Computed values

1. Ga2 S1 Te1 in P4/mmm, pressurized to 4 GPa: r²SCAN change in volume -5.300 %
2. Al2 Pd5 Y1 in I4/mmm, pressurized to 10 GPa: r²SCAN change in volume -5.641 %